According to LAK on r2SCAN geometries, an O atom (bonded to 1 Ga and 2 Zn at 1.84 to 2.00 Å) in amorphous InGaZnO4 of low density (4.75 g/cm³) (defect-free, quenched sample 8) (remark: such values missed their lab check; a learned potential made the glass) has an oxygen-17 quadrupolar coupling C_Q of 4.53 MHz.